Calculated properties

crystal & space group & system & functional & remark & result \\
\hline
AsTaO4 & Cmc21 & - & GGA-PBEsol & doubtful & hole mass (harmonic mean over directions) 1.775 m_e \\
FeB-type manganese monoboride & - & -0.75% uniaxial strain parallel to [010] & PET-OMat-S (machine-learned potential) & - & energy relative to the unstrained cell 0.673 meV/atom; uniaxial stress, positive in tension -3.282 GPa \\
ordered ZrRu2Sn0.25Ge0.75 & Pm-3m & - & r²SCAN-L & - & volume 15.8 Å³/atom \\
Ca4S3 & R-3m & - & PET-OMat-S (machine-learned potential) & - & lowest optical phonon at the zone centre (negative if imaginary) 77.18 cm⁻¹ \\
InCuPdZr & P-43m & - & r2SCAN meta-GGA & doubtful & energy relative to the F-43m order 0.886 meV/atom \\
TaHf5C6 & C2/m & - & GGA-PBEsol & - & volume 12.0 Å³/atom \\
Pt2Mg4YSr & Amm2 & +1% uniaxial strain parallel to [100] & GGA-PBEsol & - & computed band gap 0.00 eV \\
RhMnTe & F-43m & - & PBEsol+SOC & - & net magnetic moment 1.33 μB/atom \\
BaPd2Ga & R-3m & -1.5% biaxial strain in the (0001) plane, other dimensions held & MACE-MPA-0 (machine-learned potential) & - & energy relative to the unstrained cell 4.898 meV/atom; mean in-plane stress, positive in tension -2.213 GPa \\
β-tetrathiafulvalene (C6H4S4) & - & - & HSE06+D3 & - & computed band gap 2.74 eV \\
Ca2TeF2 & P-3m1 & -1.5% biaxial strain parallel to (11-20) & HSE06 hybrid DFT & - & mean electron effective mass 0.53 m_e \\
PbSiP2 & I-42d & - & HSE06 hybrid DFT & doubtful: it includes the strain energy of another functional's geometry & formation energy -0.02 eV/atom \\
Pt7Mn & I4/mmm & - & mBEEF & doubtful: it includes the strain energy of another functional's geometry & formation energy -0.28 eV/atom \\
Mo4Ta3Hf & P4/mmm & - & r2SCAN meta-GGA & - & volume 17.0 Å³/atom \\
PtNi3Mn & I4mm & - & MACE-MPA-0 (machine-learned potential) & not the ground state & elastic constant C11 139.1 GPa; elastic constant C12 199.2 GPa; elastic constant C13 167.6 GPa; elastic constant C33 246.1 GPa; elastic constant C44 110.2 GPa \\
Mo6SnPb & Pm-3 & - & HSE06 hybrid DFT & - & computed band gap 0.00 eV \\